First-principles data

- TaF adsorbed on Al-terminated Al3Ta(110) precovered with 9.3 C per nm², 1.4 nm² cell: rev-vdW-DF2 (remark: the surface itself rearranges; the layer rearranges into a lower form than its reference; an adsorbed state may be short-lived; the layer has a lower arrangement that the search missed; the search may have missed a lower arrangement of the layer; may include a further rebuilding of the surface) nearest-neighbour Ta_ads–Al_surf distance 2.82 Å, shortest Ta-Ta bond length at the adsorbate/surface interface 2.90 Å, Ta–F bond distance in the adsorbate 1.91 Å